{"formula": "Na2Ca3Cl8", "sg": "C2/m, monoclinic", "xc": "r²SCAN+rVV10", "44 component of the elastic stiffness tensor in Voigt notation [GPa]": 9.2, "55 component of the elastic stiffness tensor in Voigt notation [GPa]": 4.8, "66 component of the elastic stiffness tensor in Voigt notation [GPa]": 3.6, "15 component of the elastic stiffness tensor in Voigt notation [GPa]": 7.7, "25 component of the elastic stiffness tensor in Voigt notation [GPa]": 0.3, "35 component of the elastic stiffness tensor in Voigt notation [GPa]": 3.9}